Compound & Space group & System & Method & Remark & Result \\
\hline
Pt6Ni2Al & - & (001) film, about 8 Å thick (on the ordered crystal's own axes), with Ir for the outermost Pt & r²SCAN & - & DOS near EF (about ±0.2 eV) 1.117 states/eV per atom; spin polarization ratio near the Fermi energy -44.33 %; maximum spin magnetic moment on a single atom 0.907 μ_B \\
TaRuSi & Pnma & (0 1 0) surface plane, 7.7 Å thin film & r²SCAN & - & DOS near EF (about ±0.2 eV) 0.794 states/eV per atom \\
HfAsP & P4/nmm & - & TASK & - & DOS near EF (about ±0.2 eV) 0.310 states/eV per atom \\
Zr3C2N & - & (10-10)-oriented slab, approximately 8 Å thick, {211} in cubic notation, with oxygen replacing the outermost carbon & r²SCAN & - & DOS near EF (about ±0.2 eV) 0.438 states/eV per atom \\
SnSi3CGe3 & Amm2 & - & r²SCAN & - & DOS near EF (about ±0.2 eV) 0.223 states/eV per atom \\
NiAl5 & P-3m1 & (10-10) surface plane, 9.8 Å thin film & MS0 & - & DOS near EF (about ±0.2 eV) 0.420 states/eV per atom \\
Ca2AuGa & Amm2 & (0 1 0) surface plane, 4.1 Å thin film & HISS & doubtful & DOS near EF (about ±0.2 eV) 0.455 states/eV per atom \\
Ta2W2VC5 & I4/mmm & (1 1 0) surface plane, 4.4 Å thin film & PBEsol & - & DOS near EF (about ±0.2 eV) 0.626 states/eV per atom \\
MgYAuCu & F-43m & (1 1 0) surface plane, 7.1 Å thin film & r²SCAN & doubtful & DOS near EF (about ±0.2 eV) 0.492 states/eV per atom \\
HfZrZn4 & - & (100)-oriented slab, t_film ≈ 8 Å, surface ∥ parent {11-20}_hex, Li replacing the outermost Zn & r²SCAN & - & DOS near EF (about ±0.2 eV) 0.951 states/eV per atom \\
Ti3Ru2Au & P4/mmm & (1 1 0) surface plane, 8.6 Å thin film & PBEsol & - & DOS near EF (about ±0.2 eV) 0.934 states/eV per atom \\
HfCoSi3 & Cmmm & (1 0 0) surface plane, 7.6 Å thin film & HSE06 & - & DOS near EF (about ±0.2 eV) 0.436 states/eV per atom \\
Sc2MoMn & P4mm & (1 1 0) surface plane, 8.5 Å thin film & r2SCAN+rVV10 & - & DOS near EF (about ±0.2 eV) 0.843 states/eV per atom \\
HfMnIrRh & F-43m & (1 1 0) surface plane, 6.6 Å thin film & PBEsol & - & DOS near EF (about ±0.2 eV) 0.726 states/eV per atom; maximum spin magnetic moment on a single atom 3.959 μ_B \\
Au2AgAl & P4/mmm & (1 1 0) surface plane, 8.7 Å thin film & AM05 & doubtful & DOS near EF (about ±0.2 eV) 0.327 states/eV per atom \\
LaNiRuGe2 & I-4m2 & (100) surface, 8.1 Å film & PBEsol & doubtful: the cells may differ in a second way, such as a distortion that only some of them made, so their differences needn't come from the stated change & DOS near EF (about ±0.2 eV) 0.634 states/eV per atom \\
Co3Ga2Al & P4/mmm & - & PBEsol & - & DOS near EF (about ±0.2 eV) 0.629 states/eV per atom; polycrystalline shear modulus in the Voigt-Reuss-Hill approximation 92.22 GPa; Young's modulus E in the Hill approximation 239.7 GPa; elastic stiffness constant C11 268.1 GPa; elastic stiffness constant C12 167.8 GPa; elastic stiffness constant C13 161.5 GPa \\
MnPt2Al & - & (110) film, about 12 Å thick, with Ga for the outermost Al & HSE06 & - & DOS near EF (about ±0.2 eV) 0.291 states/eV per atom; spin polarization ratio near the Fermi energy -9.87 %; maximum spin magnetic moment on a single atom 4.551 μ_B \\
FePd3Cu & Cmcm & (100) surface, 7.8 Å film & LDA & doubtful & DOS near EF (about ±0.2 eV) 0.750 states/eV per atom; spin polarization ratio near the Fermi energy -59.92 % \\
VRh3 & Pm-3m & (111) surface, 4.3 Å film & LDA & - & DOS near EF (about ±0.2 eV) 1.415 states/eV per atom \\
CaAg2In & - & (10-10)-oriented slab, thickness ≈ 8 Å, indices referred to the ordered cell, Zn substituted for the outermost Ag & HISS & doubtful & DOS near EF (about ±0.2 eV) 0.330 states/eV per atom \\
Co2NiAl4 & R3m & (11-20) surface plane, 6.8 Å thin film & PBEsol & - & DOS near EF (about ±0.2 eV) 0.811 states/eV per atom; spin polarization ratio near the Fermi energy -24.09 %; maximum spin magnetic moment on a single atom 1.126 μ_B \\
LaRhPdP2 & - & (100)-oriented slab, thickness ≈ 8 Å, indices referred to the ordered cell, Y substituted for the outermost La & WC & - & DOS near EF (about ±0.2 eV) 0.602 states/eV per atom \\
MoIr2 & I41/amd & (0 0 1) surface plane, 11.5 Å thin film & r2SCAN+SOC & - & DOS near EF (about ±0.2 eV) 0.789 states/eV per atom \\